First-principles data

Q: What does r²SCAN give for beta-CdC2O4 (for T = 300 K)?
A: The median group velocity of heat-carrying phonons along the direction of lowest thermal conductivity is 1.9 km s⁻¹ and the median lifetime of heat-carrying phonons along the direction of lowest thermal conductivity is 8.0 ps.

Q: What does r²SCAN give for dolomite-type BaTi(BO3)2 (R-3) (at 300 K)?
A: The median group speed of heat-carrying modes in the direction of best heat conduction is 2.6 km s⁻¹ and the median τ of heat-carrying phonons along the κ_max direction is 0.66 ps.

Task: estimate the r²SCAN+U result for Ba1 Cr2 O4 (No. 59) (for T = 300 K).
Answer: median group speed of heat-carrying modes in the direction of best heat conduction 3.3 km s⁻¹ and median τ of heat-carrying phonons along the κ_max direction 5.4 ps

Q: What does r²SCAN+rVV10 give for YBr3 (R-3) (at 300 K)?
A: The median group speed of heat-carrying modes in the direction of best heat conduction is 1.0 km s⁻¹ and the median τ of heat-carrying phonons along the κ_max direction is 7.4 ps.

Task: estimate the r²SCAN+rVV10 result for Se1 Te1 W1 (No. 12) (for T = 300 K).
Answer: median group velocity of heat-carrying phonons along the direction of lowest thermal conductivity 1.0 km s⁻¹ and median lifetime of heat-carrying phonons along the direction of lowest thermal conductivity 130 ps

Task: estimate the r²SCAN+rVV10 result for Ag1 S2 (No. 12) (for T = 600 K).
Answer: median group speed of heat-carrying modes in the direction of best heat conduction 1.8 km s⁻¹ and median τ of heat-carrying phonons along the κ_max direction 3.9 ps

Q: What does r²SCAN+rVV10 give for Bi1 Te3 Y1 (No. 11) (for T = 300 K)?
A: The median group velocity of heat-carrying phonons along the direction of lowest thermal conductivity is 0.94 km s⁻¹ and the median lifetime of heat-carrying phonons along the direction of lowest thermal conductivity is 46 ps.

Q: What does r²SCAN give for Cu1 Mg1 O2 (No. 141) (for T = 300 K)?
A: The median group speed of heat-carrying modes in the direction of best heat conduction is 3.2 km s⁻¹ and the median τ of heat-carrying phonons along the κ_max direction is 16 ps.